Simulation summary

Formula; Symmetry; Method; Real permittivity ε′ at 633 nm; Imaginary part of the dielectric function at 633 nm
La2Zn4AlGe3; P-4m2; r²SCAN; 2.6; 24